First-principles data

α-cristobalite SiO2(101) with 4.9 single silanols per nm², etch step (*O)3Si(NH2) + HF(g) + H2O(g) → (*O)3SiF + H2O(g) + NH3(g) (HF replacing NH2, with H2O as the proton's relay), 1.63 nm² cell / HSE06-D3(BJ)//r2SCAN+rVV10 with a CCSD(T) cluster correction (remark: not checked against measurements; a proton is already shared or passed in the adsorbed state; other bonds change too) / co-adsorption energy of both molecules before reaction (negative if bound): -1.40 eV